According to DFT (r2SCAN), a freestanding 0.57-nm-diameter nanowire oriented along the [110] direction of AlRh [Pm$\bar{3}$m] (8 atoms per unit cell, composition Al$_4$Rh$_4$) has a mean change in bond length on relaxing from the ideal cut of -3.1 % and a largest distance between nuclei across the wire of 4.5 Å. At the DFT (r2SCAN) level, a free-standing 1.04 nm diameter [110] nanowire of Mo [Im-3m] (24 atoms per repeat) (remark: magnetic here, unlike the bulk, perhaps spuriously) shows a mean change in bond length on relaxing from the ideal cut of -2.5 % and a largest distance between nuclei across the wire of 9.4 Å. According to DFT (r2SCAN), a free-standing 1.06 nm diameter [100] nanowire of Ta [Im-3m] (16 atoms per repeat) (remark: magnetic here, unlike the bulk, perhaps spuriously) has a mean change in bond length on relaxing from the ideal cut of -2.6 % and a largest distance between nuclei across the wire of 9.3 Å. At the DFT (r2SCAN) level, a freestanding 0.58-nm-diameter nanowire oriented along the [010] direction of RhSi [Pnma] (6 atoms per unit cell, composition Rh$_3$Si$_3$) shows a mean change in bond length on relaxing from the ideal cut of -2.2 % and a largest distance between nuclei across the wire of 4.1 Å. At the DFT (r2SCAN) level, a freestanding 0.94-nm-diameter nanowire oriented along the [110] direction of AlNi [Pm$\bar{3}$m] (24 atoms per unit cell, composition Al$_{12}$Ni$_{12}$) shows a mean change in bond length on relaxing from the ideal cut of -1.7 % and a largest distance between nuclei across the wire of 8.6 Å.